LiBiO3 in R-3c, No. 167; SevenNet-0 (machine-learned potential); bulk elastic modulus 98 GPa
CoFePdNi5 in P4/mmm, No. 123; r2SCAN+rVV10; density of electronic states g(E) within roughly 0.2 eV on either side of the Fermi level 1.132 states/eV per atom; spin polarization near EF -74.36 %; maximum spin magnetic moment on a single atom 3.257 μ_B
InGa5As6 in Pmm2, No. 25; MACE-MPA-0+D3(BJ) (machine-learned potential); mean atomic volume 23.8 Å³/atom
TiNb5N6 in Cmmm, No. 65; GGA-PBE; formation energy from the elements -1.12 eV/atom